Simulation summary

Compound & System & Method & Remark & Result \\
\hline
Si dangling bond (backed by two Si and one O) near the interface of SiO2 on Si(001) (model 3) & 0.7 Å into the Si from interface 2, total charge 0, reaction: Si• + H2 → Si-H + H & r²SCAN+rVV10 & one path at one site in one model; the released atom ends up bonded, not free; the same calculation in HSE06 missed its lab check & energy of the initial state relative to the neutral dangling bond alone and H2 in the gas 0.42 eV; energy of the transition state relative to the neutral dangling bond alone and H2 in the gas 0.85 eV; energy of the final state relative to the neutral dangling bond alone and H2 in the gas 0.38 eV; reaction energy from separated reactants to separated products 1.27 eV \\
a Ge dangling bond (backed by three O) near the interface of nitrided GeO2 on Ge(001) & 5.1 Å into the amorphous GeO2 from interface 1, total charge 0, reaction: Ge• + H2 → Ge-H + H & HISS & one path at one site in one model; not checked against measurements & energy of the initial state relative to the neutral dangling bond alone and H2 in the gas 0.09 eV; reaction energy from separated reactants to separated products 0.81 eV \\
three-coordinated Si defect (2 × N, 1 × O neighbors) near the interface of Si(001) with Si4O5N2 & 1.9 Å into the amorphous Si4O5N2 from interface 1, total charge 0, reaction: Si• + H2 → Si-H + H & HISS & one path at one site in one model; not checked against measurements & energy of the initial state relative to the neutral dangling bond alone and H2 in the gas -0.02 eV; energy of the transition state relative to the neutral dangling bond alone and H2 in the gas 0.60 eV; energy of the final state relative to the neutral dangling bond alone and H2 in the gas 0.35 eV; reaction energy from separated reactants to separated products 0.35 eV \\
Ga dangling bond with two As and one O back-bond near the Al2O3/Ga-terminated GaAs(001) interface & 0.8 Å into the GaAs from interface 1, the upper cation-terminated (001) face of GaAs against Al2O3, total charge 0, reaction: Ga• + H2 → Ga-H + H & RPBE & one path at one site in one model; the released atom ends up bonded, not free; the H2 is bound to the site; not checked against measurements & energy of the initial state relative to the neutral dangling bond alone and H2 in the gas 0.83 eV; energy of the transition state relative to the neutral dangling bond alone and H2 in the gas 1.53 eV; energy of the final state relative to the neutral dangling bond alone and H2 in the gas 0.94 eV; reaction energy from separated reactants to separated products 1.71 eV \\
an N dangling bond (backed by three Ga) near the interface of Si3N4 on the polar faces of GaN & 1.0 Å into the GaN from interface 2, the N face, (000-1), of GaN against Si3N4, total charge 0, reaction: among the atoms of N• + H2, a step that breaks N-Si and forms N-H and Si-N & HISS & one path at one site in one model; the dangling bond's spin starts on another atom; not checked against measurements & energy of the initial state relative to the neutral dangling bond alone and H2 in the gas -0.37 eV; reaction energy from separated reactants to separated products 0.15 eV \\
Si DB with three O nearest neighbours near the interface of SiO2/4H-SiC, polar faces & 4.6 Å into the amorphous SiO2 from interface 1, the Si face, (0001), of 4H-SiC against SiO2, total charge 0, reaction: Si• + H2 → Si-H + H & LC-ωPBE & one path at one site in one model; the same calculation in HSE06 missed its lab check & energy of the initial state relative to the neutral dangling bond alone and H2 in the gas 0.06 eV; energy of the transition state relative to the neutral dangling bond alone and H2 in the gas 0.58 eV; energy of the final state relative to the neutral dangling bond alone and H2 in the gas 0.30 eV; reaction energy from separated reactants to separated products 0.25 eV \\
C dangling bond (backed by three C) near the interface of SiO2 on diamond(111) & 0.7 Å into the diamond from interface 1, total charge 0, reaction: C• + H2 → C-H + H & RPBE & one path at one site in one model; not checked against measurements & energy of the initial state relative to the neutral dangling bond alone and H2 in the gas 0.28 eV; energy of the transition state relative to the neutral dangling bond alone and H2 in the gas 0.93 eV; energy of the final state relative to the neutral dangling bond alone and H2 in the gas 0.50 eV; reaction energy from separated reactants to separated products 0.32 eV \\
Si dangling bond back-bonded to three Si atoms near the interface of a Si(001)/SiO2/HfO2 stack & 0.6 Å into the Si from interface 4, the lower (001) face of Si against SiO2, total charge 0, reaction: Si• + H2 → Si-H + H & HSE06 & one path at one site in one model; the released atom ends up bonded, not free; an end point may not be fully relaxed; this method missed its lab check & energy of the initial state relative to the neutral dangling bond alone and H2 in the gas 0.32 eV; reaction energy from separated reactants to separated products 1.23 eV \\